Calculated properties

At the rSCAN level, cubic ordered AlSb0.75As0.25 (P-43m, #215) (remark: doubtful: it includes the strain energy of another functional's geometry) shows a mixing enthalpy with respect to F-43m AlSb and F-43m AlAs of 26.39 meV per atom.

According to PET-OMat-S (machine-learned potential), Al2SbAs (P-4m2) has a mixing enthalpy with respect to F-43m AlSb and F-43m AlAs of 29.85 meV per atom.